Calculations on TiC on 1.8 nm HfO2 and 0.7 nm SiO2, oxygen plane with 3 N, contact plane with 4 Al, second plane with 2 B with PBE yield a gate threshold voltage of 0.179 V, a base-10 logarithm of the gate leakage current density of -3.35 A/cm², an effective metal work function of 4.38 eV and a work of separation per unit area of 5.59 J m-2.